Calculated properties

- Y3Ni4Zn7 (C2/m): DFT-r2SCAN small-sphere absorption in water over the 400–700 nm range 18 μm²/μm³, small-sphere absorption in water over the 700–1350 nm range 4.5 μm²/μm³